First-principles data

1. β-AuCd: LDA incompressibility 134 GPa
2. MoRuN (I-4m2): r2SCAN+SOC mean density of states in a window of roughly ±0.2 eV centred on E_F 0.787 states/eV per atom
3. Na2Si2Se5 (Cmcm): PBEsol mean atomic volume 26.3 Å³/atom
4. ordered Ta0.5Nb0.5N (Cm): PBE electron effective mass 0.48 m_e
5. TiSi2C3 (P3m1): PBE (remark: doubtful: it includes the strain energy of another functional's geometry) E_f -0.13 eV atom⁻¹
6. La2ScAlO6 (R-3), on the lattice of Y2ScAlO6: HSE03 calculated min. direct gap 5.966 eV
7. cubic spinel CdIn2O4, +1.5% [110] uniaxial strain, lateral dimensions fixed: PBE mean NN distance 2.225 Å, shortest center-to-vertex distance in the Cd coordination polyhedron 2.244 Å, longest Cd–X distance (X = first-shell neighbor) 2.253 Å
8. MgSc2NbO6 (R32): SevenNet-l3i5 (machine-learned potential) frequency of the lowest Γ-point optical mode (negative values denote imaginary frequencies) -220.9 cm-1